Calculations on As substituting for Si (site 2 of 2) in CaSi3 in I4/mmm (1 in 48) with DFT-HSE06 yield a substitutional energy of -0.4 eV.
With DFT-r2SCAN, we obtain for a tungsten dopant on a titanium site (site 2 of 2) in Ti3SnC in No. 12 (1-in-18 replacement) a substitutional energy of 1.7 eV.
With MS1, we obtain for a nitrogen dopant on a carbon site in Y6In2C in No. 225 (1-in-4 replacement) (remark: doubtful: it includes the strain energy of another functional's geometry) a substitutional energy of -1.9 eV.
Calculations on a molybdenum dopant on a rhodium site in NbRh in No. 123 (1-in-16 replacement) with DFT-r2SCAN (remark: doubtful) yield a substitutional energy of 1.7 eV.
With MACE-MPA-0+D3(BJ) (machine-learned potential), we obtain for Sb substituting for S (site 3 of 3) in MgCdSSe in P3m1 (1 in 9) a substitutional energy of 2.9 eV.
Calculations on a cadmium dopant on a titanium site in Ti2Ag in No. 139 (1-in-18 replacement) with DFT-HSE06 yield a substitutional energy of 0.6 eV.
With MACE-MPA-0 (machine-learned potential), we obtain for a gold dopant on an iron site in Fe2Al3Si in No. 227 (1-in-8 replacement) a substitutional energy of 1.3 eV.
With rVV10, we obtain for a manganese dopant on a rhodium site in RhTeBr in No. 156 (1-in-9 replacement) a substitutional energy of 0.3 eV.